VRhAs [Pnma, #62] by r2SCAN => EFG tensor eigenvalue V_zz for V 2.14 ×10²¹ V/m², V-site field-gradient asymmetry parameter 0.55, unsigned quadrupole coupling constant (QCC) of V 2.69 MHz, highest nuclear quadrupole resonance frequency of vanadium 0.558 MHz, EFG tensor eigenvalue V_zz for Rh 0.67 ×10²¹ V/m², Rh-site field-gradient asymmetry parameter 0.85